Calculated properties

Q: What does DFT-r2SCAN give for Ag8AlSn2 (space group P-1)?
A: The resistivity times mean free path along worst axis is 17.7 ×10⁻¹⁶ Ω m².

Task: estimate the DFT-r2SCAN result for Sc2FeNiGa4 (space group Amm2).
Answer: resistivity times mean free path along worst axis 23.3 ×10⁻¹⁶ Ω m² and spin polarisation of current 38 %